Computed values

* SnS-type monolayer SnSiTe<sub>2</sub> with Si and Te in the upper half and Sn and Te in the lower half, relaxed from a polar start: HSE06 on r2SCAN+rVV10 geometries (remark: not checked against measurements; another form is lower than the polar one) in-plane 2D polarization 384 pC/m, electrostatic potential step (vacuum above minus below) -0.567 V, effective charge of a metal atom over its polar displacement 5.8 e